MnRuBi3P (Pm) / r²SCAN (remark: not the ground state) / E_f 0.03 eV/atom
Cu4Sr4SOSe2F4 (I4mm) / HSE06 / cell volume per atom 17.0 Å^3/atom
CuSbS3 (C2/m) / LDA / E_f -0.15 eV/atom
Sb2STe2 (Cm), neutral S interstitial (S_i), 30-atom cell, from the pure elements / r2SCAN+D3(BJ) / formation enthalpy 1.01 eV
Mo3K2As3 (P-6m2), W dopant on a Mo site (W_Mo) (site 2 of 2), 1 in 12 / PET-OMat-S (machine-learned potential) / ΔE_sub 0.34 eV
PdPtTe3Se (P3m1), sheet, 3 layers / r²SCAN (remark: doubtful) / vacuum work function 5.44 eV
NiFe3Mn (I4mm) / WC / net magnetization 1.74 Bohr magnetons per atom
ordered Ge1.5Si2.5C3 (Cm), neutral Si-on-Ge antisite defect (Si_Ge) (next to 2 C), 42-atom cell / r²SCAN / mean radial displacement of the defect's first coordination shell (positive outward) -0.054 angstrom / largest host-atom relaxation distance 0.054 angstrom
Zr3Zn4In2 (C2/m) / PET-OMat-S (machine-learned potential) / bulk modulus 95 GPa
Ti3HfSi2C6 (P3m1), neutral C vacancy (V_C) (site 4 of 6), 48-atom cell / HSE12s (remark: doubtful: the moment doesn't fit the electron count, so bands are partly filled on this k-mesh) / calculated widest band gap in the vicinity of the Fermi level 0.539 eV / calculated gap between the highest occupied and lowest unoccupied levels 0.000 eV / total spin moment ms of the cell 1.5 μ_B / maximum atom-resolved spin moment 0.240 μ_B
La2PtCu3Al4 (P-4m2), Tl substituting for Al (site 2 of 3), 1 in 16 / PBEsol / ΔE_sub 0.72 eV
Zn3CdMg2Te6 (P1), Cu dopant on a Mg site (Cu_Mg) (site 2 of 2), 1 in 4 / HSE06 / calculated widest band gap in the vicinity of the Fermi level 1.922 eV / calculated gap between the highest occupied and lowest unoccupied levels 0.000 eV
Ni2CoTi2Si4 (P3m1), neutral Ni vacancy (V_Ni) (next to 5 Si and 3 Ti), 36-atom cell / r2SCAN+rVV10 / near-Fermi-level density of states (DOS, window half-width ≈ 0.4 eV) 0.337 states/eV per atom
Al2ScLa (Fm-3m), Y dopant on a Sc site (Y_Sc), 1 in 8 / PET-OMat-S (machine-learned potential) / ΔE_sub -0.02 eV
IrGaAl4 (I41/amd) / PET-OMAD-S (machine-learned potential) / Hill shear modulus 45.10 GPa / VRH-averaged elastic modulus E 116.2 GPa / C11 130.5 GPa / C12 69.05 GPa / C13 70.08 GPa / C33 146.0 GPa
B20 AlPt (P2_13), Ir dopant on a Pt site (Ir_Pt), 1 in 16 / LDA (remark: doubtful: it includes the strain energy of another functional's geometry) / ΔE_sub 0.63 eV
D019 Ir3W / r²SCAN / E_f -0.36 eV/atom
LaMg8 (I4/mmm), (110) facet, 20.3 Å film / HSEsol (remark: doubtful: it includes the strain energy of another functional's geometry) / surface formation energy 0.81 J m-2
TlMnVCl6 (P312), (11-20) surface, 6.3 Å film / HSE06 / calculated bandgap energy 3.13 eV
NbNiAl2 (I-4m2), (100) surface, 7.5 Å film / PBEsol / vacuum work function 4.06 eV
Co4CN (Fdd2) / OFR2 (remark: doubtful: it includes the strain energy of another functional's geometry) / energy of mixing ΔE_mix (reference states: Co2N and Co2C, both in space group Pnnm) -7.267 meV atom⁻¹
HgCd4S4Te (Cm) / PBEsol / bulk modulus 56 GPa
AmRbCO5 (P6_3/mmc), neutral O vacancy (V_O) (4-fold site), 48-atom cell / N12 (remark: doubtful) / near-Fermi-level density of states (DOS, window half-width ≈ 0.4 eV) 0.488 states/eV per atom / spin polarization ratio near the Fermi energy 100 %
NbIrIn (P-62m), (10-10) surface, 13.3 Å film / r²SCAN / average nearest-neighbor distance ⟨dNN⟩ 2.692 angstrom / extent of the slab's atomic coordinates along the surface normal 11.87 angstrom / shortest interatomic contact 2.543 angstrom
Ba3Mg2Zn (P4/mmm), (101) surface, 11.7 Å film / PBEsol / near-Fermi-level density of states (DOS, window half-width ≈ 0.2 eV) 0.982 states/eV per atom
CrFe3Sb4 (P-3m1), (10-10) surface, 6.8 Å film / HSE06 / near-Fermi-level density of states (DOS, window half-width ≈ 0.2 eV) 0.330 states/eV per atom / spin polarization ratio near the Fermi energy 6.18 % / maximum atom-resolved spin moment 3.660 μ_B
AlHg2CuSe4 (I-4), In dopant on a Hg site (In_Hg) (site 1 of 2), 1 in 8 / r²SCAN / lattice constant a 5.958 angstrom / length of lattice vector c 11.49 angstrom / average distance from the dopant site to its 4 nearest neighbors 2.653 angstrom / lattice volume change on a per-atom basis 1.040 %
RuW2Ta3 (P4/mmm), (110) facet, 9.0 Å film / r²SCAN / average nearest-neighbor distance ⟨dNN⟩ 2.685 angstrom / extent of the slab's atomic coordinates along the surface normal 6.759 angstrom / shortest interatomic contact 2.570 angstrom
D019 InTi3 (P6_3/mmc) / BEEF-vdW / near-Fermi-level density of states (DOS, window half-width ≈ 0.4 eV) 1.322 states/eV per atom
FeSc2SiGe (C2/m) / vdW-DF3-opt2 / calculated bandgap energy 0.00 eV
TaCs2Br6 (P-3m1) / PBEsol / bulk modulus 12 GPa
RhLa4 (I4_1/amd), neutral La-on-Rh antisite defect (La_Rh), 30-atom cell / r²SCAN / near-Fermi-level density of states (DOS, window half-width ≈ 0.4 eV) 1.162 states/eV per atom